{"formula": "NH adsorbed on the Al-terminated Al₃Ti(110) surface", "xc": "rev-vdW-DF2", "d(N_ads–Al_surf), shortest [Å]": 1.86, "d(N_ads–Ti_surf), shortest [Å]": 2.25, "d(N–H) in the adsorbate [Å]": 1.02}
{"formula": "Ga substituting for one Mo atom at a depth of 0.6 Å in Si-terminated Mo₃Si(110)", "xc": "RPBE on rescaled rev-vdW-DF2 geometries", "remark": "the same calculation in rev-vdW-DF2 missed its lab check on pure metals", "E_form(Ga_Mo) with respect to GaH₃(g) − 3/2 H₂(g) and solid Mo [eV]": -0.42, "E_segr from a like site at 4.1 Å depth to this site (negative if exothermic) [eV]": -0.75}
{"formula": "polar o-phase (Pca21) HfO₂ (111) film with 5 layers of metal ions and vacuum on both sides", "case": "polar along c, 1 × (2 N in place of 3 O) on each face of the 45 Å² cell", "xc": "r2SCAN+rVV10", "remark": "not checked against measurements", "average M–N_4c bond length on the negative polar face [Å]": 2.11, "average Bader charge of 4-fold cation-coordinated nitrogen at the negatively polarized surface [e]": -1.69, "average M–O_2c bond length on the negative polar face [Å]": 2.02, "average Bader charge of 2-fold cation-coordinated oxygen at the negatively polarized surface [e]": -1.31, "average M–O_3c bond length on the negative polar face [Å]": 2.14, "average Bader charge of 3-fold cation-coordinated oxygen at the negatively polarized surface [e]": -1.33}
{"formula": "4H-silicon carbide", "sg": "#186", "case": "C(Si)-O(C) complex, 4H polytype, charge +2, Cs symmetry, local vibrational mode: the highest of 2", "xc": "RPBE at r2SCAN's lattice", "harm. freq. [1/cm]": 1022}
{"formula": "reaction Al(CH3CH(CH2)CH3)3* → Al(CH3CH(CH2)CH3)2* + CH3CH(CH2)CH3* on Al/Ni-terminated NiAl(110) precovered with 12.2 Al per nm²", "case": "surface cell area 1.64 nm²", "xc": "harmonic transition-state theory on r2SCAN+rVV10//rev-vdW-DF2", "remark": "the same calculation in rev-vdW-DF2 missed its lab check on clean surfaces' barriers; may be too fast, as any rise to the separated fragments isn't counted", "base-10 logarithm of the forward reaction rate constant in s⁻¹ at 200 °C": 12.5, "base-10 logarithm of the forward reaction rate constant in s⁻¹ at 300 °C": 12.5, "base-10 logarithm of the forward reaction rate constant in s⁻¹ at 400 °C": 12.6, "log10 of the reactive sticking coefficient at 300 °C": 0.0}
{"formula": "ZrCoP", "sg": "Pnma", "case": "r2SCAN structure, axes b < a < c", "xc": "GGA-PBEsol", "ρ₀λ product along a (constant mean free path approximation) [×10⁻¹⁶ Ω m²]": 166, "(ρ₀λ)_b, constant mean free path [×10⁻¹⁶ Ω m²]": 87.1, "c-axis ρ₀λ figure of merit in the constant-mean-free-path approximation [×10⁻¹⁶ Ω m²]": 113, "ρ0λ from the directionally averaged conductivity in the constant-mean-free-path approximation [×10⁻¹⁶ Ω m²]": 114}
{"formula": "gas-phase dissociative ionization e⁻ + SiCpH → SiCp⁺ + H + 2 e⁻", "xc": "r2SCAN-D4//ωB97X-D3(BJ)", "remark": "not checked against measurements", "thermochemical onset at 0 K [eV]": 8.07}
{"formula": "reaction MnO(OH)₂(g) + e⁻ → MnO(OH)(g) + OH⁺(g) + 2e⁻", "xc": "PBE0-D3(BJ)//ωB97X-D3(BJ)", "remark": "not checked against measurements", "thermochemical onset at 0 K [eV]": 16.10}
{"formula": "the gas-phase dissociative ionization e⁻ + ZrCl3(O2CH) → ZrCl2(O2CH) + Cl⁺ + 2 e⁻", "xc": "ωB97M-V//ωB97X-D3(BJ)", "remark": "not checked against measurements", "thermochemical onset at 0 K [eV]": 17.64}
{"formula": "one Mg atom on a free-standing trigonal-prismatic (1H) MoSe₂ monolayer missing one Se atom from its upper face", "case": "adsorbed from above, 80-atom sheet supercell", "xc": "HSE06+rVV10 on r2SCAN+rVV10 geometries", "absolute HOMO level on the vacuum scale, atom side [eV]": -5.38, "energy of the lowest unoccupied state referenced to the atom-side vacuum level [eV]": -3.92}
{"formula": "gaseous SiBr(NMe2)", "case": "name: bromo(dimethylamido)silicon", "xc": "ωB97M-V//ωB97X-D3(BJ)", "cation relaxation energy (E_relaxed − E_neutral geometry) [eV]": -0.48}
{"formula": "ordered InAs₀.₂₅P₀.₇₅", "sg": "#215", "case": "Si(P), chemically ordered alloy", "xc": "DD-RSH-CAM", "remark": "this method missed its lab check", "highest stable charge q [e]": 0.00, "q_min (lowest stable charge state) [e]": -1}
{"formula": "the reaction Rh(C2H4)(acac)* → Rh(C2H4)* + acac* on Rh(211)", "case": "acac: acetylacetonate", "xc": "harmonic transition-state theory on rev-vdW-DF2", "remark": "this method missed its lab check on barriers", "base-10 logarithm of the forward reaction rate constant in s⁻¹ at 200 °C": 9.9, "base-10 logarithm of the forward reaction rate constant in s⁻¹ at 300 °C": 10.5, "base-10 logarithm of the forward reaction rate constant in s⁻¹ at 400 °C": 10.9, "common logarithm of the rate constant of the back reaction in s⁻¹ per site, at 300 °C and unit coverages": 6.7}
{"formula": "Si-Si bond oxidation by H₂O₂ in water (silicon cluster model SiH₂(OH)-Si(SiH₃)₃)", "case": "stepwise oxidation mechanism, 3 additional explicit waters, etchant concentration 1 mol/L", "xc": "LC-ωPBE-D3(BJ)/SMD//B3LYP-D4", "remark": "this method missed its lab check", "activation free energy at 25 °C (largest rise from the reactants or any earlier minimum) [kJ mol⁻¹]": 107.6, "log₁₀(k_TST/s⁻¹) per bond (25 °C, [etchant] = 1 M)": -6.0}
{"formula": "amorphous oxide with a metal composition of In:Ga:Zn = 3:1:2", "case": "O atom (bonded to 1 In and 2 Ga; 2.74 Å from the defect) at an O vacancy (charge 0; the missing O was bonded to 2 In, 1 Ga and 1 Zn; nearest metals In at 1.5 Å, In at 1.7 Å, Ga at 2.3 Å, Zn at 2.9 Å and Ga at 3.4 Å)", "xc": "HSE06 on r2SCAN geometries", "remark": "such values missed their lab check; a learned potential made the glass; includes a lasting rearrangement of the glass", "¹⁷O C_Q [MHz]": 5.77}
{"formula": "Ta(CH₃)₃Cl₂* + AlCl₂* -> Ta(CH₃)₃Cl* + AlCl₃* on Al-terminated Al₃Ta (110)", "xc": "harmonic transition-state theory on rev-vdW-DF2", "remark": "this method missed its lab check on barriers; the barrier may be too low, as DFT didn't follow the whole path; no saddle, as the path falls straight to the products", "common logarithm of the rate constant of the back reaction in s⁻¹ per site, at 300 °C and unit coverages": -9.4}